Formula, Space group, Theory, Result
As1 Co1 La1 N1, "P4/nmm, no. 129", r2SCAN with spin–orbit coupling, local orbital moment on Co for spin quantisation along the a axis 0.012 μ_B
NaMnIBr2, P21/m, r2SCAN+U+rVV10, spacing between the uppermost valence band and the next one of like spin 0.08 eV